Gd2YH4 (space group P-3m1) was studied in DFT (r2SCAN), where its lead of parallel spins over the best other order equals -17 meV per magnetic atom.
Within DFT (r2SCAN), Zr3Co4Sn (space group I4/mmm) is found to have a lead of parallel spins over the best other order of 59 meV per magnetic atom.
Within DFT (r2SCAN), Cr2O4(OH)·H2O (space group P1) is found to have a lead of parallel spins over the best other order of -12.8 meV per magnetic atom.
Within DFT (r2SCAN), Li2MnO2 (space group Immm) is found to have a lead of parallel spins over the best other order of -65 meV per magnetic atom.